Q: What does HSE give for radium titanium tin oxide (Ra3Ti2SnO9) (space group P-3m1, no. 164)?
A: The calculated E_gap is 4.0 eV.

Task: estimate the r²SCAN result for the (0001) facet of Li2In3Sn3 intermetallic (space group P-3m1, no. 164).
Answer: vacuum work function 3.6 eV